Computed values

RPBE//rev-vdW-DF2 gives PF2 adsorbed on the Mo(110) surface (remark: the same calculation in rev-vdW-DF2 missed its lab check) a formation energy (against HF(g), PH3(g) and H2(g)) of -1.94 eV.
r2SCAN+rVV10 predicts that Si0.5Ge0.5(100)-(2×1) with H-capped dimers (one H per dimer atom) and adsorbed ZrCl4 (coverage 0.82 per nm², intact) (remark: not checked against measurements; one random arrangement of the alloy) has an adsorption energy (negative if bound) of -0.52 eV.
r2SCAN+rVV10 predicts that the reaction N-H* + Ru(EtCp)2 → N-Ru(EtCp)* + EtCpH (Ru(EtCp)2 = bis(ethylcyclopentadienyl)ruthenium) on (3 NH2 + 1 NH3) per 4 top Al atoms on AlN(0001) (1.00 nm² cell) (remark: not checked against measurements; the gaseous product is hardly bound there; the polar slab has an unscreened field) has a reaction energy (from the separated reactants to the adsorbed products) of 2.65 eV.
HSE06 ΔSCF on r2SCAN+rVV10 geometries gives a Cl atom (in Cl3Zr; bonded to Zr; accepting an H bond from N; one of 2 alike) of the adsorbed product of the step N-H* + ZrCl4 → N-ZrCl3* + HCl on β-Si3N4 (0001) with surface densities of 6.0 nm⁻² for NH2 and 6.0 nm⁻² for NH (coverage 0.67 per nm²) (remark: not checked against measurements; the product may have lower forms) a core-level Cl 2p3/2 binding-energy shift (relative to Cl bonded to Zr in gaseous ZrCl4) of -4.49 eV.
r2SCAN on r2SCAN+rVV10 geometries predicts that an unsupported 8-cation-layer (011) slab cleaved from ferroelectric o-Hf0.5Zr0.5O2 (Pca21) (polar axis c, Hf and Zr in alternate planes, with 3 H2O taken up on each face per 37 Å² cell) (remark: not checked against measurements; sensitive to the arrangement of H) has a vacuum level at the polarization's positive face minus that at its negative face of -2.30 eV.
r2SCAN meta-GGA gives V_O in amorphous In-Zn-O (In:Zn = 1:5 at. ratio) (mean over sites) (remark: a learned potential made the glass; not checked against measurements) a lowest single-hop barrier (charge +2, the vacancy moves) of 0.62 eV.
ωB97X-D3(BJ) predicts that gaseous PH2⁺ (singlet, cation of: phosphorus dihydride) has a harmonic wavenumber (mode 1 of 3 in ascending order) of 1147 cm-1, a harmonic wavenumber (mode 2 of 3 in ascending order) of 2441 cm-1 and a harmonic wavenumber (mode 3 of 3 in ascending order) of 2452 cm-1.
transition-state theory on ωB97M-V//r2SCAN+rVV10 gives the reaction O-H* + HfCp(NMe2)3 → O-Hf(NMe2)3* + CpH (HfCp(NMe2)3 = (cyclopentadienyl)tris(dimethylamido)hafnium) on OH-terminated amorphous HfO2 (6.7 OH nm⁻²) (1.19 nm² cell, gas at 10 Pa) (remark: r2SCAN+rVV10 missed its lab check on sticking probabilities; a higher saddle may lie on the way; crowded by its periodic images; includes a rearrangement of the surface; one patch of a glass that a learned potential made; other bonds change too; with estimated vibrations) a log10 of the rate constant of the reaction from the adsorbed state in s⁻¹ (250 °C) of -1.7.
r2SCAN+rVV10//rev-vdW-DF2 gives the reaction Ru(dmpd)2* → Ru(dmpd)* + dmpd* on Ru(10-11) (dmpd: 2,4-dimethylpentadienyl) (remark: this method puts whole depositions too far uphill) a reaction energy (each species adsorbed separately) of -4.84 eV.
ωB97M-V//ωB97X-D3(BJ) gives the gas-phase dissociative ionization e⁻ + Rh(MeCp)(CO)2 → Rh(CO)2⁺ + MeCp + 2 e⁻ (remark: not checked against measurements; a ground state's spin is unsure) a thermochemical threshold energy at 0 K of 11.35 eV.
HSE06 hybrid DFT predicts that an O vacancy with added 2 F near the interface of orthorhombic Hf0.5Zr0.5O2(100) on amorphous SiO2 (0.3 Å into the orthorhombic Hf0.5Zr0.5O2 from interface 1) (remark: one site in one model; this method missed its lab check) has an isotropic O-17 hyperfine coupling of the atom with the most spin (charge state +1) of -49.6 MHz.
RPBE predicts that a silver-for-copper substitution in theta-Al2Cu (remark: not checked against measurements) has a relaxation volume of 9.3 Å³, a slope of the formation energy with tensile biaxial strain in the (001) plane of -56 meV/% and a slope of the formation energy with tensile strain under uniaxial stress along [100] of -18 meV/%.
r2SCAN+rVV10 predicts that tricarbonyl(trimethylenemethane)ruthenium adsorbed on bare Ir(111) surface (1.02 nm² cell) (remark: the adsorbed molecule has a nearly broken bond) has a change in the cell's dipole moment on adsorption (positive if its positive end points outward) of 0.21 e Å, a change in work function on adsorption of -0.39 eV, a zero-point correction to the adsorption energy of -0.04 eV and a harmonic entropy of adsorption (250 °C, 1 bar) of -206 J/(mol K).
rev-vdW-DF2 predicts that an adlayer of C6H6 on W(110) (1.78 nm² cell) has a work function (2.2 per nm²) of 3.62 eV, a mean Bader charge per adsorbate (2.2 per nm²) of -1.14 e, a work function (2.8 per nm²) of 3.51 eV and a mean Bader charge per adsorbate (2.8 per nm²) of -1.19 e.
HSE06 on r2SCAN geometries gives an O atom (bonded to 2 In and 2 Zn; 3.20 Å from the defect) at an O vacancy holding one H (charge -1; as H on metal; the missing O was bonded to 1 In, 2 Ga and 1 Zn; nearest metals Ga at 1.3 Å, In at 1.7 Å, Zn at 2.7 Å, Ga at 3.1 Å and Zn at 3.3 Å) in amorphous In-Ga-Zn-O (In:Ga:Zn = 2:1:3) (remark: such values missed their lab check; a learned potential made the glass; metals trap two of the electrons, and in HSE06 such forms are almost never as stable as charge +1) a quadrupole coupling C_Q of ¹⁷O of 3.13 MHz.
PBEsol ΔSCF on r2SCAN+rVV10 geometries predicts that an O atom (in C4H8O; bonded to C, and to Si of the surface) of reacted butanal (turned into C4H9O2 (with OH from the slab, on Si)) on α-cristobalite SiO2(101) with 4.9 single silanols per nm² (coverage 0.61 per nm²) (remark: not checked against measurements; other products may be lower) has a core-level O 1s binding-energy shift (relative to O bonded to C in gaseous butanal) of -0.48 eV.
DFT (PBEsol) predicts that the Mo adatom on Al8Mo3(001) (C2/m, Al termination) (ideal cut, lowest-energy termination, cell with β = 101°) (remark: the same calculation in r2SCAN missed its lab check on pure metals' adatoms; a lower path may exist; uses lower magnetic states in which it wasn't relaxed) has a migration barrier (across [0-10]) of 2.14 eV and an activation energy of diffusion, formation plus migration (across [0-10], stoichiometric crystal at 300 °C) of 3.09 eV.
PBE0-D3(BJ) on r2SCAN+rVV10 geometries predicts that the reaction Si-N + HBr → Si-Br + H-N of one molecule with one Si-N bond in Si2N2O in non-crystalline form (lowest found in a search over such bonds) (remark: barely checked against measurements; a learned potential made the glass; probably about 0.2 eV too low, to judge by coupled cluster on molecules; the molecule may have easier ways to react; the attacked bond doesn't fully break) has a transition-state energy (relative to the free gas and the empty glass) of 0.48 eV.
TASK on r2SCAN geometries predicts that silicon (space group Fd-3m) substitutionally doped with tellurium to 3.9×10²⁰ atoms/cm³ (0.781 atomic percent) (periodic array of neutral dopants, at the undoped r2SCAN lattice, no spin-orbit coupling) (remark: not checked against measurements) has a Fermi level above the conduction band edge (undoped host with as many electrons in jellium) of 0.249 eV.
r2SCAN+rVV10 predicts that one NH3 molecule in a-C:H with 36 at.% H (modeled as C96H54) (at one cell's bottleneck, in a ring of 27 C atoms, centred 1.45 Å from the nearest atom of the undisturbed glass, closest contact H to H 1.68 Å) (remark: not checked against measurements; the glass is a bond-switching model; for the intact gas, which may also react with the glass) has a barrier to permeation (highest point of the easiest path through the glass, relative to the free gas) of 1.53 eV, a barrier to diffusion (highest point of the easiest path through the glass, relative to the lowest site) of 1.64 eV and a zero-point correction to the barrier to permeation of 0.12 eV.
PBE0-D3(BJ)//ωB97X-D3(BJ) gives gaseous B(tBu)Cl2 (name: (tert-butyl)dichloroborane) (remark: not checked against measurements) an adiabatic electron affinity of 0.28 eV and an anion vertical detachment energy of 1.32 eV.
r2SCAN + dilute-defect thermodynamics gives Si on Ni's site in NiSi (Pnma) (remark: not checked against measurements) an effective (Arrhenius) formation energy at 300 °C (stoichiometric crystal) of 2.43 eV, an effective (Arrhenius) formation energy at 300 °C (0.2 at.% excess Ni) of 4.20 eV and an effective (Arrhenius) formation energy at 300 °C (0.2 at.% excess Si) of -0.03 eV.
scalar-relativistic r2SCAN gives a neutral B atom interacting with a neutral O atom in vacuum (lowest electronic state found, relative to the separate atoms) (remark: not checked against measurements) an interaction energy (0.05 Å apart) of 8367.3 eV, an interaction energy (0.07 Å apart) of 5370.9 eV, an interaction energy (0.1 Å apart) of 3241.1 eV, an interaction energy (0.125 Å apart) of 2297.1 eV, an interaction energy (0.15 Å apart) of 1694.0 eV and an interaction energy (0.2 Å apart) of 994.1 eV.
r2SCAN meta-GGA gives an In atom (neighbours O at 2.11, 2.12, 2.17, 2.34 and 2.39 Å; H at 1.89 Å; nearest metal Zn at 2.94 Å; 1.89 Å from the defect) at interstitial H (charge -1; as H on metal; nearest metals In at 1.9 Å, In at 2.0 Å, In at 2.2 Å, Zn at 2.9 Å and Ga at 3.2 Å) in amorphous In-Ga-Zn oxide (In:Ga:Zn = 2:2:1) (remark: not checked against measurements; a learned potential made the glass; usually not the lowest form at this charge; without the cell's charged background, about 0.2 eV higher per unit of positive charge; with the core hole its sign may differ) an initial-state In 1s binding-energy shift (relative to its element's mean in the defect-free film) of 0.08 eV and an initial-state In 1s binding-energy shift (relative to the same atom without the defect) of -0.18 eV.